PBEsol gives double perovskite InNaCs₂Cl₆ (+1.6% biaxial strain in the (001) plane) an E(ε) − E(0) of 1.759 meV atom⁻¹ and an average in-plane stress (tensile positive) of 0.686 GPa.
PBEsol gives a two-dimensional structure of CdSeMoO₆ (-1.5% biaxial strain in its plane) a mh* (harmonic average over directions) of 2.731 mₑ, an E(ε) − E(0) of 3.909 meV atom⁻¹ and a mean in-plane 2D stress (positive = tensile) of -2.143 N/m.